| crystal | system | method | remark | result |
|---|---|---|---|---|
| amorphous HfO$_2$ with 6.7×10¹⁴ OH/cm² | reaction O-H* + Hf(OtBu)4 → O-Hf(OtBu)3* + tBuOH (Hf(OtBu)4 = tetrakis(tert-butoxo)hafnium) at a full inhibitor layer of acetic acid (bound by AcOH + OH* → C2H3O2* + H2O; 6.7 per nm²), less one molecule per cell,, slab cell with a surface area of 1.19 nm² | optB88-vdW//r²SCAN+rVV10 | not checked against measurements; a higher saddle may lie on the way; a surface atom is drawn up, over an unknown barrier; an unconfirmed saddle; one patch of a glass that a learned potential made | transition-state energy (relative to the separated reactants) -0.24 eV; shift of the transition-state energy by the inhibitor (inhibited less uninhibited surface, each at its best site) 1.81 eV |
| bare Ru(0001) slab | reaction [C5H14NSi]* + Ti(NMe2)4 → NMe2* + [C5H14NSi]Ti(NMe2)3* (Ti(NMe2)4 = tetrakis(dimethylamido)titanium) at a full inhibitor layer of (dimethylamino)trimethylsilane (bound by SiMe3(NMe2) → SiC5H14N* + ½ H2; 1.9 per nm²), slab cell with a surface area of 1.57 nm² | rev-vdW-DF2//r²SCAN+rVV10 | not checked against measurements; from a constrained structure, not a true saddle | transition-state energy (relative to the separated reactants) 1.89 eV; activation barrier (from the adsorbed state) 2.47 eV |
| bare W(110) slab | reaction HfCp(NMe2)3 → C11H22HfN3* + H* (by C-H scission; HfCp(NMe2)3 = (cyclopentadienyl)tris(dimethylamido)hafnium) at a full inhibitor layer of C6H6 (bound by C6H6 → C6H5* + ½ H2; 2.7 per nm²), slab cell with a surface area of 1.48 nm² | optB88-vdW//r²SCAN+rVV10 | not checked against measurements | transition-state energy (relative to the separated reactants) 0.54 eV; activation barrier (from the adsorbed state) 1.59 eV; shift of the transition-state energy by the inhibitor (inhibited less uninhibited surface, each at its best site) 3.06 eV |
| a-Si$_3$N$_4$ with an areal density of 4.3 per nm² for NH$_2$ and 4.3 per nm² for NH | reaction [C6H5S]* + Mo(CO)6 → [C6H5S]Mo(CO)5* + CO at a full inhibitor layer of benzenethiol (bound by PhSH + NH2* → C6H5S* + NH3; 3.4 per nm²), less one molecule per cell,, slab cell with a surface area of 1.16 nm² | ωB97M-V//r²SCAN+rVV10 | not checked against measurements; from a constrained structure, not a true saddle; its edge-sharing tetrahedra may be unusually reactive; one patch of a glass that a learned potential made; the slab has a lower form | transition-state energy (relative to the separated reactants) 1.74 eV; activation barrier (from the adsorbed state) 2.26 eV |
| bare Mo(110) slab | reaction MoO2Cl2 → MoOCl2* + O* at a full inhibitor layer of ethanol (bound by EtOH → C2H5O* + ½ H2; 5.9 per nm²), slab cell with a surface area of 1.54 nm² | optB88-vdW//r²SCAN+rVV10 | not checked against measurements; from a constrained structure, not a true saddle; the inhibitors move aside, over an unknown barrier; the top may be a constrained point on the way into the layer | transition-state energy (relative to the separated reactants) -0.87 eV; shift of the transition-state energy by the inhibitor (inhibited less uninhibited surface, each at its best site) 3.76 eV |
| amorphous SiO$_2$ with 4.1×10¹⁴ OH/cm² | reaction O-H* + Ru(cymene)(chd) → O-Ru(cymene)(chd·H)* (Ru(cymene)(chd) = (1,3-cyclohexadiene)(p-cymene)ruthenium) at a full inhibitor layer of acetic acid (bound by AcOH + OH* → C2H3O2* + H2O; 3.4 per nm²), less one molecule per cell,, slab cell with a surface area of 1.45 nm² | rev-vdW-DF2//r²SCAN+rVV10 | not checked against measurements; an unconfirmed saddle; one patch of a glass that a learned potential made; the slab has a lower form | transition-state energy (relative to the separated reactants) -0.13 eV; activation barrier (from the adsorbed state) 0.71 eV; shift of the transition-state energy by the inhibitor (inhibited less uninhibited surface, each at its best site) 0.35 eV |
| clean TiN (100) facet | reaction Ru(tmm)(CO)3 → Ru(tmm)(CO)2* + CO* (Ru(tmm)(CO)3 = tricarbonyl(trimethylenemethane)ruthenium) at a full inhibitor layer of aniline (bound by aniline → C6H6N* + ½ H2; 4.5 per nm²), slab cell with a surface area of 1.78 nm² | rev-vdW-DF2//r²SCAN+rVV10 | not checked against measurements; from a constrained structure, not a true saddle; its electronic state is in doubt; the inhibitors move aside, over an unknown barrier | transition-state energy (relative to the separated reactants) 4.65 eV; activation barrier (from the adsorbed state) 5.00 eV; shift of the transition-state energy by the inhibitor (inhibited less uninhibited surface, each at its best site) 4.95 eV |
| amorphous Al2O3 with 7.2 OH per nm² | reaction C6H5S* + H2 → PhSH + H* at a full inhibitor layer of benzenethiol (bound by PhSH + OH* → C6H5S* + H2O; 2.7 per nm²), 1.11 nm² cell | rev-vdW-DF2//r²SCAN+rVV10 | r2SCAN+rVV10 missed its lab check on layers' densities and losses; a higher saddle may lie on the way; one patch of a glass that a learned potential made; the reference surface relaxed to a lower form; the slab has a lower form | transition-state energy (relative to the separated reactants) 1.28 eV |